Relaxed structures from a DFT study of the aqueous oxidation of the Ge-Ge bond of Ge(OH)F2-GeH3 (a cluster model of germanium) by HO2⁻; 3 further explicit waters, multistep oxidation

They can include metastable forms and fragments. Learned potentials proposed many of the starting structures.

The reactants' complex (2 F, 2 Ge, 11 H and 6 O atoms, charge -1, singlet), relaxed in B3LYP-D4 in a continuum of water:
21
pbc="F F F"
O 0.68 -0.974 0.511
Ge 1.365 -0.309 -0.925
F 1.375 -1.621 -2.165
F 3.151 -0.249 -0.657
Ge 0.631 1.776 -1.956
O -1.992 -1.056 -1.129
O -1.709 -1.892 0.016
O 2.087 -2.682 2.001
O -2.504 1.27 0.143
O -0.529 0.892 1.97
H -2.242 -0.189 -0.705
H 1.757 2.243 -2.89
H 0.389 2.78 -0.824
H -0.655 1.474 -2.733
H -0.763 -1.605 0.246
H 2.494 -2.142 2.694
H 1.58 -2.03 1.438
H -3.353 1.261 0.61
H -1.814 1.205 0.855
H -0.019 0.204 1.448
H 0.074 1.646 2.052

The products' complex (2 F, 2 Ge, 11 H and 6 O atoms, charge -1, singlet), relaxed in B3LYP-D4 in a continuum of water:
21
pbc="F F F"
O -0.251 -1.265 -1.501
Ge -0.828 0.414 -1.158
F -2.33 -0.295 -0.258
F 0.612 1.052 -2.122
Ge 1.03 2.464 0.456
O -1.925 1.289 -2.282
O -0.279 1.192 0.357
O 2.129 -1.765 -0.164
O 0.644 -0.861 2.048
O -1.75 -2.262 1.604
H -2.085 -1.618 0.948
H 0.696 3.591 -0.532
H 0.929 2.931 1.917
H 2.383 1.8 0.165
H 2.757 -1.069 -0.41
H -0.861 -1.913 -1.114
H -2.847 1.122 -2.029
H 1.263 -1.239 1.384
H 0.257 -0.098 1.564
H -0.876 -1.88 1.845
H 1.332 -1.591 -0.719

An intermediate (2 F, 2 Ge, 11 H and 6 O atoms, charge -1, singlet), relaxed in B3LYP-D4 in a continuum of water:
21
pbc="F F F"
O 0.533 0.785 -0.95
Ge 0.946 -0.098 0.588
F -0.21 1.121 1.582
F 1.94 -1.35 -0.444
Ge 2.881 0.413 1.971
O -2.24 1.683 -0.692
O -2.527 1.93 0.701
O -0.291 -1.388 0.972
O -2.417 -0.993 -0.814
O -0.534 -0.857 -2.884
H -2.404 0.697 -0.776
H 3.358 -0.893 2.631
H 2.537 1.453 3.05
H 3.993 0.954 1.054
H 0.048 -2.242 0.66
H -0.276 1.323 -0.827
H 0.012 -1.652 -2.985
H -1.875 -1.085 -1.631
H -1.761 -1.172 -0.101
H -0.042 -0.29 -2.239
H -1.671 1.661 1.133

An intermediate (2 F, 2 Ge, 11 H and 6 O atoms, charge -1, singlet), relaxed in B3LYP-D4 in a continuum of water:
21
pbc="F F F"
O 0.703 1.667 1.017
Ge -0.79 2.768 1.417
F -1.701 1.302 2.184
F -1.615 2.439 -0.265
Ge 2.584 -0.381 -1.875
O 1.068 -0.909 -0.939
O 1.34 -0.793 0.481
O -0.56 -2.557 1.588
O -2.696 -0.886 0.876
O -1.495 0.011 -1.47
H -2.419 -0.11 1.407
H 2.119 -0.573 -3.322
H 2.85 1.078 -1.484
H 3.704 -1.332 -1.438
H 1.044 0.155 0.693
H -1.373 -2.043 1.376
H 1.517 2.193 0.962
H 0.157 -1.988 1.237
H -2.352 -0.667 -0.022
H -1.51 0.924 -1.109
H -0.575 -0.299 -1.313

An intermediate (2 F, 2 Ge, 11 H and 6 O atoms, charge -1, singlet), relaxed in B3LYP-D4 in a continuum of water:
21
pbc="F F F"
O -1.081 1.157 -0.118
Ge -1.617 -0.481 0.484
F -3.388 0.193 0.635
F -2.213 -1.477 -0.906
Ge -1.545 -1.213 2.815
O 0.119 -1.236 -0.025
O 1.092 -0.942 1.007
O 1.564 1.637 0.326
O 2.717 1.333 -2.184
O 1.118 -0.853 -2.484
H -1.795 1.802 0.009
H -0.744 -2.519 2.933
H -2.988 -1.439 3.302
H -0.891 -0.111 3.666
H 2.002 1.616 -0.557
H 1.382 -0.014 0.786
H 0.598 1.636 0.127
H 2.135 0.554 -2.383
H 2.446 2.018 -2.813
H 0.35 -0.682 -3.05
H 0.74 -0.979 -1.57
